Simulation summary

Within HISS, Co16 Fe1 Ni1 (C2/m, No. 12) is found to have a DOS within ~0.4 eV of E$_F$ of 0.152 states/eV per atom, a spin polarisation of the electronic states near the Fermi level of 25.93 % and a highest spin moment of any atom of 3.446 μB. ordered Zn$_{0.25}$Hg$_{0.75}$P$_2$ (C2/m, No. 12) ((100) plane strained biaxially by +0.75%) was studied in r2SCAN+D3(BJ) (remark: doubtful: a label or description may not fit the structure that was computed), where its atomic volume equals 20.1 A^3/atom. Mn1 Pt1 Si2 (P2$_1$, No. 4) was studied in MACE-MPA-0 (machine-learned potential), where its B$_0$ equals 77 GPa. Within BEEF-vdW, Bi1 La3 Se2 (P$\bar{3}$m1, No. 164) is found to have a DOS within ~0.2 eV of E$_F$ of 0.623 states/eV per atom. CsCl-type RhIn (+1.5% [111] uniaxial strain) was studied in DFT (r2SCAN), where its DOS within ~0.2 eV of E$_F$ equals 0.587 states/eV per atom, its average Fermi velocity equals 3.911 10⁵ m/s, its E(ε) − E(0) equals 2.127 meV per atom and its stress along the uniaxial loading direction (positive for tension) equals 2.849 GPa. Within hybrid DFT (HSE06), Ti3HfCN3 (P4/mmm) (+3% uniaxial strain along [110]) is found to have an atomic volume of 10.3 A^3/atom. Ag3 Cu5 (P2/m, No. 10) ((001) plane strained biaxially by +3%) was studied in M06-SX, where its calculated band gap equals 0.00 eV. Within r2SCAN+D3(BJ), ordered VS$_{1.5}$Se$_{0.5}$ (P3m1, No. 156) is found to have a calculated band gap of 0.00 eV. Within hybrid DFT (HSE06), BaVO3 (P21/m) is found to have a magnetization M of 0.20 μB/atom. Au1 Cr1 Pd3 (C2/c, No. 15) (NM calculation) was studied in DFT (PBEsol), where its atomic volume equals 14.3 A^3/atom. C$_3$H$_6$CrN$_2$O$_6$ (P2$_1$/m, No. 11) (at 0.5 gigapascals) was studied in r2SCAN+rVV10, where its atomic volume equals 9.7 A^3/atom. Within SevenNet-l3i5 (machine-learned potential), Ag1 Cd3 Cu2 Mg2 (C222, No. 21) is found to have a ΔH$_f$ of -0.05 eV/atom.